α-cristobalite SiO2(101) with 4.9 single silanols per nm², N atom (in C7H13N2Zr; bonded to 2 H and Zr; accepting an H bond from O) of the adsorbed product of the step O-Zr(C5H5)(NMe2)2* + NH3 → O-Zr(C5H5)(NH2)(NMe2)* + HNMe2 (earlier: ZrCp(NMe2)3 binds at O-H and loses NMe2 as HNMe2), coverage 0.61 per nm²
functional: PBEsol ΔSCF on r²SCAN+rVV10 geometries
remark: its lab check passed, but had no case like this; the product may have lower forms
binding energy Eb of the nitrogen 1s level with respect to the vacuum level of the surface without adsorbates (calibrated to one measured line): 403.42 eV